First-principles data

[the learned potential PET-OMATPES, at its own relaxed structure and not DFT's] Br2 Fe1 Li1 Y2 (P-3m1): equilibrium volume predicted by a machine-learned interatomic potential = 23.18 Å³/atom, ML-potential energy of formation for structures optimised with the same potential = -0.899 eV per atom, energy relative to competing phases from a machine-learning potential at its own optimized geometries = 190 meV per atom
[r²SCAN] Co2 I1 Pr2 (P63/mmc): elongation of the equilibrium crystal habit = 1, flatness of the Wulff construction = 2.27, area fraction of the dominant facet family in the Wulff shape = 49 %, Wulff-averaged surface energy = 0.68 J/m^2, 5 nm particle formation energy = -0.428 eV per atom, sphericity (Wulff construction) = 0.84
[r²SCAN+rVV10, against HSE06's band edges] orthorhombic CsPbBr3, Se replacing Br: energy of the defect's acceptor level (E_VBM = 0) = 0.84 eV, depth ΔE of the deepest defect level from the closer of E_c and E_v = 0.84 eV
[r²SCAN+rVV10] Ca1 F6 Sn2 (P-1): ΔE_f = -3.06 eV per atom
[HSE06] Be6 Br1 I3 Te4 (I-42d): calculated bandgap energy = 3.45 eV
[r²SCAN] B7 Na3 O12 (I-43d): decomposition energy ΔE_d (compound minus competing phases) = 75 meV per atom
[r²SCAN] Cu4 Rb1 Sn2 (R-3m): ΔE_f = -0.04 eV per atom
[PBE] Si(NH)(O)–S–Si dimer capped with H3CO on the left and H on the right (+1.1% strain): sum of the strain and steric energies = 0.97 eV per dimer, ionization potential = 3.95 eV
[r²SCAN+rVV10] Ti2CO2 MXene: cell volume per atom = 10.8 Å³/atom
[DD-r²SCANH] Al1 H1 O2 (Cmc21): calculated bandgap energy = 9.56 eV
[r²SCAN] ThOSe (P4/nmm): volumetric mass density = 9.42 g/cm³, decomposition energy ΔE_d (compound minus competing phases) = -98 meV per atom, cohesion energy = 6.99 eV per atom; vs experimental value: density 9.61 g/cm³ (PbFCl type, directly measured density)
[r²SCAN] Bi2 I1 La1 O4 (P4/mmm) (remark: no self-trapped carrier was found): self-trapping energy of the electron polaron = 0.00 eV
[VASP (PBEsol)] GaAs co-doped with 10^20.7 cm⁻³ Be and 10^18.2 cm⁻³ Te and grown at 900 °C with an anion share of 0.77: log10 of the hole concentration in cm⁻³ = 20.70, log10 concentration at the solubility limit (at./cm³) = 20.84, thermodynamic supersaturation = -0.110 eV
[r²SCAN] F1 Hf1 N1 (Fdd2): calculated bandgap energy = 3.49 eV
[VASP (LDA)] Ce-activated {Ca8Lu4}[Hf8](Al12)O48: host lattice constant = 12.242 Å, hν_em = 2.878 eV, vibronic bandwidth (300 K) = 200 meV
[PBE] Li2 Mg1 Pt1 (Fm-3m): net magnetization = 0.00 μB/atom
[VASP (PBEsol, Makov-Payne)] three-coordinate F adjacent to Y in the HfO2 layer of a HfO2 (2 nm)/SiO2 (1.15 nm) gate stack with an interface dipole of +0.2 V: E_binding = 0.518 eV, common logarithm of the drift in threshold voltage in mV = -0.855, log10 of the gate leakage current density in A/cm² = -2.61, log10(RTN/µV) = 1.84
[r²SCAN] Mg2 N2 Th1 (P-3m1), (10-10) facet: specific surface energy = 0.92 J/m^2
[PBE] La3Sn (Pm-3m), (111) surface: specific surface energy = 0.76 J/m^2
[r²SCAN] Ca4 N4 Si1 (P21/c): ΔE_f = -1.26 eV per atom
[our DFT code (r²SCAN)] ZnTe with 10^19.4 lithium dopant atoms per cubic centimetre, synthesized at 800 °C with the anion share set to 1: log10 of the hole concentration in cm⁻³ = 19.45, log₁₀ of the concentration of compensating charges in cm⁻³ = 15.54, thermodynamic supersaturation = -0.424 eV
[PBE] Nb1 Tc1 (Pm-3m), (110) facet: specific surface energy = 2.70 J/m^2
[r²SCAN] Be12 Hf5 La3 (R-3m), (0001) facet: specific surface energy = 0.56 J/m^2
[r²SCAN+rVV10] Au1 Ba1 Ga1 Sr1 (F-43m): volumetric mass density = 6.80 g/cm³, decomposition energy ΔE_d (compound minus competing phases) = 143 meV per atom, cohesion energy = 3.25 eV per atom, N(E_F) = 0.73 per eV per atom